Calculated properties

Crystal  Case  Theory  Remark  Result
amorphous In-Ga-Zn-O (In:Ga:Zn = 4:1:1)  Ga atom (bonded to 5 O; 3.02 Å from the defect) at an O vacancy holding one H (charge -1; as H on metal; the missing O was bonded to 3 In and 1 Ga; nearest metals In at 1.6 Å, In at 1.7 Å, In at 2.5 Å, In at 3.3 Å and In at 3.4 Å)  r2SCAN meta-GGA  such values missed their lab check; a learned potential made the glass; it may ionize in a larger cell; metals trap two of the electrons, and in HSE06 such forms are almost never as stable as charge +1; the sign means little, as η is near 1  gallium-71 quadrupolar coupling C_Q 5.8 MHz; quadrupole asymmetry parameter η 0.93
low-density a-InGaZnO4 (ρ = 5.24 g/cm³)  Ga atom (bonded to 4 O; 3.96 Å from the defect) at interstitial H (charge -1; as H on metal; nearest metals In at 1.8 Å, In at 2.8 Å, Ga at 3.0 Å, Zn at 3.2 Å and In at 3.3 Å)  LAK on r²SCAN geometries  such values missed their lab check; a learned potential made the glass; usually not the lowest form at this charge; includes a lasting rearrangement of the glass; the sign means little, as η is near 1  gallium-71 quadrupolar coupling C_Q -19.0 MHz
Ga2O3 in the amorphous state  Ga atom (bonded to 5 O; 2.69 Å from the defect) at an O vacancy (charge +2; the missing O was bonded to 3 Ga; nearest metals Ga at 2.2 Å, Ga at 2.3 Å, Ga at 2.7 Å, Ga at 3.3 Å and Ga at 3.8 Å)  HSE06 on r²SCAN geometries  such values missed their lab check; a learned potential made the glass  gallium-71 quadrupolar coupling C_Q -8.1 MHz
amorphous In-Ga-O with In:Ga = 1:5  Ga atom (bonded to 4 O; 3.73 Å from the defect) at an O vacancy (charge +2; the missing O was bonded to 3 Ga; nearest metals Ga at 1.7 Å, Ga at 2.1 Å, Ga at 2.2 Å, Ga at 2.4 Å and Ga at 3.2 Å)  HSE06 on r²SCAN geometries  such values missed their lab check; a learned potential made the glass  gallium-71 quadrupolar coupling C_Q -12.3 MHz
amorphous In-Ga-Zn oxide (In:Ga:Zn = 2:1:1)  Ga atom (bonded to 4 O at 1.84 to 1.89 Å), defect-free, quenched sample 6  r²SCAN with semicore states  such values missed their lab check; a learned potential made the glass  gallium-71 quadrupolar coupling C_Q -13.3 MHz
amorphous In-Ga-Zn-O (In:Ga:Zn = 1:1:4)  Ga atom (bonded to 4 O; 3.57 Å from the defect) at an O vacancy holding one H (charge +1; as H on metal; the missing O was bonded to 1 In, 1 Ga and 2 Zn; nearest metals Ga at 1.9 Å, Zn at 2.0 Å, In at 2.5 Å, Zn at 2.6 Å and Zn at 3.3 Å)  HSE06 on r²SCAN geometries  such values missed their lab check; a learned potential made the glass  gallium-71 quadrupolar coupling C_Q 11.7 MHz
amorphous In-Ga-Zn-O (In:Ga:Zn = 1:3:2)  Ga atom (bonded to 4 O; 2.89 Å from the defect) at interstitial H (charge +1; as a hydroxyl; nearest metals Ga at 2.3 Å, Zn at 2.7 Å, In at 2.7 Å, Ga at 2.9 Å and In at 2.9 Å)  r2SCAN meta-GGA  such values missed their lab check; a learned potential made the glass  gallium-71 quadrupolar coupling C_Q 12.1 MHz; quadrupole asymmetry parameter η 0.34
amorphous In-Ga-Zn-O (In:Ga:Zn = 1:4:1)  Ga atom (bonded to 4 O at 1.84 to 1.88 Å), defect-free, quenched sample 1  r²SCAN with semicore states  such values missed their lab check; a learned potential made the glass  gallium-71 quadrupolar coupling C_Q 9.0 MHz
amorphous Ga-Zn-O with Ga:Zn = 5:1  Ga atom (bonded to 5 O; 3.96 Å from the defect) at an O vacancy holding one H (charge +1; as H on metal; the missing O was bonded to 2 Ga and 1 Zn; nearest metals Ga at 1.9 Å, Ga at 2.0 Å, Ga at 3.2 Å, Ga at 3.3 Å and Zn at 3.5 Å)  LAK on r²SCAN geometries  such values missed their lab check; a learned potential made the glass  gallium-71 quadrupolar coupling C_Q -10.7 MHz
amorphous In-Ga-Zn oxide (In:Ga:Zn = 3:1:2)  Ga atom (neighbours O at 1.81, 1.84, 1.86 and 1.87 Å; nearest metal Zn at 3.00 Å; 3.27 Å from the defect) at interstitial H (charge +1; as a hydroxyl; nearest metals In at 2.5 Å, Zn at 2.5 Å, Zn at 2.5 Å, Ga at 2.7 Å and Ga at 3.0 Å)  LAK on r²SCAN geometries  such values missed their lab check; a learned potential made the glass  gallium-71 quadrupolar coupling C_Q -14.6 MHz; quadrupole asymmetry parameter η 0.86
amorphous In-Ga-Zn oxide (In:Ga:Zn = 1:2:1)  Ga atom (bonded to 4 O; 2.38 Å from the defect) at an O vacancy (charge 0; the missing O was bonded to 3 Ga; nearest metals Ga at 1.6 Å, Ga at 1.6 Å, Ga at 2.4 Å, Ga at 3.2 Å and Zn at 3.4 Å)  LAK on r²SCAN geometries  such values missed their lab check; a learned potential made the glass  gallium-71 quadrupolar coupling C_Q 21.3 MHz
amorphous Ga-Zn-O with Ga:Zn = 2:1  Ga atom (bonded to 4 O; 3.14 Å from the defect) at an O vacancy holding one H (charge -1; as H on metal; the missing O was bonded to 2 Ga and 1 Zn; nearest metals Ga at 1.3 Å, Ga at 2.0 Å, Zn at 2.1 Å, Ga at 3.1 Å and Ga at 3.3 Å)  LAK on r²SCAN geometries  such values missed their lab check; a learned potential made the glass; metals trap two of the electrons, and in HSE06 such forms are almost never as stable as charge +1  gallium-71 quadrupolar coupling C_Q -8.3 MHz
amorphous In-Ga-O with In:Ga = 1:2  Ga atom (bonded to 6 O at 1.86 to 2.20 Å), defect-free, quenched sample 1  LAK on r²SCAN geometries  such values missed their lab check; a learned potential made the glass  gallium-71 quadrupolar coupling C_Q 29.4 MHz
amorphous In-Ga-Zn oxide (In:Ga:Zn = 3:2:1)  Ga atom (bonded to 4 O; to 5 O without the defect; 2.38 Å from the defect) at an O vacancy holding one H (charge +1; as H on metal; the missing O was bonded to 2 In and 2 Ga; nearest metals Ga at 2.1 Å, In at 2.2 Å, In at 2.2 Å, Ga at 2.4 Å and In at 3.5 Å)  r2SCAN meta-GGA  such values missed their lab check; a learned potential made the glass  gallium-71 quadrupolar coupling C_Q 27.1 MHz; quadrupole asymmetry parameter η 0.35
amorphous In-Ga-Zn oxide (In:Ga:Zn = 2:2:1)  Ga atom (bonded to 4 O; 2.80 Å from the defect) at interstitial H (charge -1; as a hydroxyl; nearest metals In at 2.6 Å, In at 2.6 Å, In at 2.7 Å, Ga at 2.8 Å and In at 2.8 Å)  LAK on r²SCAN geometries  such values missed their lab check; a learned potential made the glass; it may ionize in a larger cell; metals trap two of the electrons, and in HSE06 such forms are almost never as stable as charge +1  gallium-71 quadrupolar coupling C_Q -14.2 MHz
amorphous In-Ga-Zn-O (In:Ga:Zn = 2:3:1)  Ga atom (bonded to 4 O at 1.79 to 1.98 Å), defect-free, quenched sample 1  r2SCAN meta-GGA  such values missed their lab check; a learned potential made the glass  gallium-71 quadrupolar coupling C_Q -31.0 MHz; quadrupole asymmetry parameter η 0.43
amorphous In-Ga-Zn-O (In:Ga:Zn = 1:1:2)  Ga atom (bonded to 4 O at 1.81 to 1.88 Å), defect-free, quenched sample 2  LAK on r²SCAN geometries  such values missed their lab check; a learned potential made the glass  gallium-71 quadrupolar coupling C_Q -17.7 MHz
amorphous In-Ga-Zn-O (In:Ga:Zn = 2:1:2)  Ga atom (bonded to 5 O; to 4 O without the defect; 2.48 Å from the defect) at interstitial H (charge -1; as a hydroxyl; nearest metals Ga at 2.5 Å, Ga at 2.6 Å, Zn at 2.7 Å, Zn at 2.7 Å and Zn at 3.0 Å)  r2SCAN meta-GGA  such values missed their lab check; a learned potential made the glass; it may ionize in a larger cell; metals trap two of the electrons, and in HSE06 such forms are almost never as stable as charge +1; includes a lasting rearrangement of the glass  gallium-71 quadrupolar coupling C_Q 16.6 MHz; quadrupole asymmetry parameter η 0.79
amorphous In-Ga-O with In:Ga = 1:1  Ga atom (bonded to 5 O; 3.82 Å from the defect) at an O vacancy holding one H (charge -1; as H on metal; the missing O was bonded to 1 In and 2 Ga; nearest metals Ga at 1.9 Å, Ga at 2.1 Å, In at 2.2 Å, In at 3.5 Å and Ga at 3.7 Å)  r2SCAN meta-GGA  such values missed their lab check; a learned potential made the glass; metals trap two of the electrons, and in HSE06 such forms are almost never as stable as charge +1  gallium-71 quadrupolar coupling C_Q 7.6 MHz; quadrupole asymmetry parameter η 0.51
amorphous In-Ga-Zn-O (In:Ga:Zn = 5:1:6)  Ga atom (neighbours O at 1.85, 1.94, 2.05 and 2.10 Å; H at 1.59 Å; nearest metal Zn at 3.14 Å; 1.59 Å from the defect) at interstitial H (charge -1; as H on metal; nearest metals Ga at 1.6 Å, Ga at 2.4 Å, Zn at 2.4 Å, Zn at 2.9 Å and In at 3.2 Å)  LAK on r²SCAN geometries  such values missed their lab check; a learned potential made the glass; usually not the lowest form at this charge  gallium-71 quadrupolar coupling C_Q -31.1 MHz; quadrupole asymmetry parameter η 0.11
amorphous In-Ga-Zn oxide (In:Ga:Zn = 4:2:3)  Ga atom (bonded to 5 O at 1.84 to 2.08 Å), defect-free, quenched sample 1  r²SCAN with semicore states  such values missed their lab check; a learned potential made the glass; the sign means little, as η is near 1  gallium-71 quadrupolar coupling C_Q -20.4 MHz